Computed values

PBE predicts that the (001) surface of NbNi3 (Pmmn) (no spin) has a surface energy γ of 2.08 J/m².
r2SCAN, with faces that a learned potential relaxed and DFT didn't gives Ca2CuAsF2 (P63/mmc) a formation energy of a 5 nm nanoparticle from MLIP-relaxed slabs (no DFT relaxation) of -2.399 eV/atom.
r2SCAN+rVV10 gives the (110) surface of MgNi2Sb (Fm-3m) (no spin) a surface energy γ of 1.07 J/m².
r2SCAN+rVV10 predicts that tetragonal Ag₂HgO₂ (I4/mmm) has an E_form of -0.17 eV/atom.
Our DFT code (PBEsol) predicts that HfO2: monoclinic HfO2 with 1 Si added, and 1 Hf and 2 O removed, in charge state +2, structure cd27c0 has an energy referenced to the starting point of 0.21 eV.
band alignment in G0W0 (on r2SCAN's bands) gives a (0 0 1)-oriented surface of tetragonal BiOCl a G₀W₀ ionisation potential (IP) of 8.72 eV and a depth of the G0W0 conduction band minimum below the vacuum level at the most stable surface of 4.70 eV.
Our DFT code (PBEsol) predicts that Si: the Si(001) surface with 1 B and 4 Cl added, structure acdfeb has an energy referenced to the starting point of 0.04 eV.
r2SCAN predicts that trigonal Pt₃Cu₂Zn (P3̄m1) has a V/N of 13.6 Å³/atom.
VASP (PBEsol with hybrid band edges) gives Si grown at 900 °C and doped with Ga to 10^19.45 cm⁻³ a log₁₀(p/cm⁻³) of 19.45, an acceptor level E_A of 0.0431 eV and a dopant supersaturation of -0.0105 eV.
r2SCAN+rVV10 gives orthorhombic ThIrGe₃ (Cmmm) a net spin moment of 0.00 μB per atom.
PBE predicts that a surface of H₂N–Si–CH₂–Si–CCH dimer units has a strain and steric energy of 0.68 eV per dimer.
an optimally tuned hybrid (PBE-based) gives orthorhombic LaGaO₃ a SR exact-exchange weight from optimal tuning of 24.5 % and a spread Ω of the Wannier function used in the optimal tuning of 1.46 Å².
r2SCAN gives a (1 1 0)-oriented surface of cubic perovskite BaPaO₃ a valence band maximum below the vacuum level of 2.74 eV.
r2SCAN+rVV10 predicts that monoclinic Lu₃InSe₆ (C2/m) has an E_form of -1.67 eV/atom.
r2SCAN predicts that double perovskite Cs₂NaScBr₆ has a computed E_gap of 3.55 eV.
r2SCAN+rVV10 gives a (1 0 0)-oriented surface of tetragonal Cs₂PdBr₄ (P4₂/mnm) a surface energy γ of 0.18 J/m².